compound & symmetry & functional & heat of formation [eV atom⁻¹] \\
\hline
YGaIrO$_6$ & P$\bar{3}$1c, no. 163 & r²SCAN & -1.98 \\
LaNi$_4$Sn & Cmmm, no. 65 & r²SCAN & -0.33 \\